Simulation summary

Crystal  Symmetry  Method  Remark  Conduction-band effective mass [mₑ]
SrZrF6  Fm-3m  r2SCAN  doubtful  3.52
PbMg$_{2}$SeTe$_{2}$  No. 8  AM05  -  0.62
CsNaCdS$_{2}$  No. 156  PBEsol  -  0.21
Na$_{2}$TeBr$_{4}$I$_{2}$  No. 12  LDA  -  0.72